- BAl3P3Sb (P3m1): r2SCAN meta-GGA E_f -0.22 eV/atom
- barium cadmium bismuth fluoride BaCdBiF (No. 129): DFT (PBEsol) volume 25.8 Å^3/atom
- yttrium zirconium phosphide Y2ZrP3 (No. 139), under biaxial strain of +0.5% in the (001) plane: r2SCAN meta-GGA lowest Γ-point phonon frequency excluding acoustic modes (imaginary reported as negative) 106.2 cm^-1
- Zn2ScNO2 (Cmc21), on the lattice of Zn2GaNO2: r2SCAN meta-GGA (remark: without LO-TO splitting) highest Γ-point phonon frequency 668 cm^-1